crystal & space group & case & method & remark & transition level ε(4+/2+) measured from the VBM [eV] & transition level ε(4+/2+) measured down from the CBM [eV] & transition level ε(2+/0) measured from the VBM [eV] & transition level ε(2+/0) measured down from the CBM [eV] \\
\hline
orthorhombic-I HfO2 & Pbca & S on O's site, site 8c at 0.13 0.71 0.37 & DD-RSH-CAM & further charges may be stable & 2.15 & 4.85 & 2.72 & 4.28 \\